Computed values

[r²SCAN] V2AlC in P63/mmc, MAX phase, (10-10)[-12-10] shear, other stresses relaxed: stiffness of the softest long-wavelength acoustic wave (at 24.5% shear strain) = 4.3 GPa
[r²SCAN] ZrO2 in P21/c, baddeleyite cell with a < b < c and β = 99°, tensile strain along [010] under uniaxial-stress conditions: stiffness of the softest long-wavelength acoustic wave (at 10% tensile strain) = 47.2 GPa
[r²SCAN] Ni3Sn4 in C2/m, Ni3Sn4-type structure, axes b < c < a, β = 105°, in shear on (001) along [010], other stresses relaxed: stiffness of the softest long-wavelength acoustic wave (at 16.3% shear strain) = 12.1 GPa
[r²SCAN] ZnO in P63mc, wurtzite, (0001)[1-100] shear at a fixed hydrostatic pressure of 8 GPa, other stress components relaxed, stress and strain relative to the hydrostatic state: stiffness of the softest long-wavelength acoustic wave (at 28% shear strain) = 3.4 GPa
[r²SCAN] ZnS in P63mc, wurtzite, uniaxial tension along [0001], all other stress components relaxed: stiffness of the softest long-wavelength acoustic wave (at 12.5% tensile strain) = 17.8 GPa
[r²SCAN] Ni2Al3 in P-3m1, D5_13, tensile loading in the [0001] direction under uniaxial stress: stiffness of the softest long-wavelength acoustic wave (at 17.5% tensile strain) = 26.0 GPa